Compound; Symmetry; Case; measured; Functional; Remark; Result
NaFe11O16; P2/m; -; -; r2SCAN+U; -; formation energy per atom -1.7 eV/atom
FeCr2O4; No. 141; element: Fe; -; PBEsol+U+V; -; "average U value from linear response theory 7.35 eV; mean linear-response V (metal–ligand) 1.15 eV; fraction of d character at the top of the valence band in PBEsol+U+V 50 %"
KSmZrO4; Pc; -; -; r2SCAN+rVV10; -; volume 18 Å³/atom
LiV(PO4)F; No. 2; -; -; DFT-r2SCAN; -; total magnetic moment per atom 0.2 Bohr magnetons per atom
Li3CaF5; Immm; -; -; DFT-r2SCAN; -; formation energy per atom -3.5 eV/atom
Tl2MnO4; No. 227; -; -; r2SCAN+U; -; volume 14 Å³/atom
Co5Pt13Sn2; No. 123; -; -; DFT-PBE; -; "largest local moment 2.23 μ_B; magnetization 0.00 T; absolute spin polarisation at the Fermi level 0.0 %; ferromagnetic stabilization energy relative to the lowest competing magnetic order -11 meV per magnetic atom"
MgBeO2; No. 33; -; -; DFT-r2SCAN; -; formation energy per atom -2.9 eV/atom
Na3AgBi2O6; No. 5; -; -; DFT-HSE06; -; "calculated minimum vertical gap between the valence and conduction bands 2.59 eV; calculated density 6.86 g/cm3"
LaIrGe3; I4mm; -; -; DFT-r2SCAN; -; bulk modulus B 112 GPa
Cs2KMoF6; No. 225; -; density 4.32 g/cm³ (elpasolite, powder); r2SCAN+U; -; "calculated density 4.36 g/cm3; decomposition energy (negative if stable) -73 meV/atom"
Li2PO2N; Cmc21; gap: HSE06, wavelength: 589, thickness: 500; -; DFT-r2SCAN; -; calculated EP at the smallest direct gap 0.00 eV
Ba2C2O; No. 164; -; -; DFT-HSE06; -; calculated minimum vertical gap between the valence and conduction bands 4.43 eV
chalcopyrite BeGeP2; -; -; -; r2SCAN+rVV10; -; total magnetic moment per atom 0.0 Bohr magnetons per atom
VTcCl6; P312; -; -; r2SCAN+U; -; calculated VBM–CBM gap 0.8 eV
Pd2I5Br; C2; -; -; r2SCAN+rVV10; -; calculated VBM–CBM gap 0.0 eV
Cs6AuO2I; No. 187; -; -; DFT-HSE06; -; calculated VBM–CBM gap 2.6 eV
Cs3TlF6; No. 148; -; -; G0W0 with spin-orbit coupling; -; calculated VBM–CBM gap 7.2 eV
LiZn2InSe4; P-42m; -; -; DFT-r2SCAN; -; calculated minimum vertical gap between the valence and conduction bands 1.65 eV
Mg3Ag2; No. 213; -; -; DFT-r2SCAN; -; formation energy per atom -0.1 eV/atom
K2Ni3Te4; No. 166; -; -; DFT-PBE; -; total magnetic moment per atom 0.0 Bohr magnetons per atom
Y2FeMoO7; Imma; -; -; r2SCAN+U; the magnetic order is undecided; total magnetic moment per atom 0.1 Bohr magnetons per atom
LaAu2; No. 74; -; -; DFT-PBE; -; volume 24 Å³/atom
AuCu3-type YSn3; -; -; -; DFT-r2SCAN; -; bulk modulus B 63 GPa